compound; space group; functional; Bader partial charge averaged over Nb sites [e]; Bader partial charge averaged over Fe sites [e]; Bader partial charge averaged over Pt sites [e]
PtFeNb6; #200; DFT (r2SCAN); 0.50; -0.88; -2.14